{"formula": "C21H12 (sumanene)", "sg": "R3c", "xc": "r2SCAN+rVV10 shifted to the HSE06 gap", "refractive index extrapolated to infinite wavelength": 2.03, "high-frequency dielectric constant": 4.11, "589 nm refractive index": 2.14, "long-wavelength Δn": 0.462, "Δn(589 nm)": 0.563, "Abbe value": 12}
{"formula": "CoAgS2", "sg": "R-3m", "xc": "r2SCAN shifted to the HSE06 gap", "refractive index extrapolated to infinite wavelength": 3.13, "high-frequency dielectric constant": 9.81, "589 nm refractive index": 3.62, "long-wavelength Δn": 0.037, "Δn(589 nm)": 0.023, "direct absorption onset at α = 1 μm⁻¹ [eV]": 2.50}
{"formula": "SnZnP2O7", "sg": "P-1", "xc": "r2SCAN shifted to the HSE06 gap", "refractive index extrapolated to infinite wavelength": 1.74, "high-frequency dielectric constant": 3.02, "589 nm refractive index": 1.77, "long-wavelength Δn": 0.048, "Δn(589 nm)": 0.053, "Abbe value": 37}
{"formula": "ScCo2CsCl8", "sg": "C2/m", "xc": "r2SCAN+U+rVV10 shifted to the HSE06 gap", "refractive index extrapolated to infinite wavelength": 1.74, "high-frequency dielectric constant": 3.03, "589 nm refractive index": 1.78, "long-wavelength Δn": 0.034, "Δn(589 nm)": 0.038, "Abbe value": 30}